First-principles data

According to r2SCAN+rVV10//rev-vdW-DF2, CH2OH adsorbed on the Rh(211) surface with 1.7 preadsorbed EtCp ligands per nm² (1.78 nm² of surface per periodic cell) (remark: the same calculation in rev-vdW-DF2 missed its lab check on clean surfaces; the slab's lower magnetic state isn't used) has a formation energy relative to CH4(g), H2O(g) and H2(g) of 0.62 eV.

At the rev-vdW-DF2 level, PF3-precovered Ru(0001) (2.9 PF3 per nm²) with adsorbed HCO (1.02 nm² of surface per periodic cell) (remark: this method missed its lab check on clean surfaces) shows a formation energy relative to CH4(g), H2O(g) and H2(g) of 1.14 eV.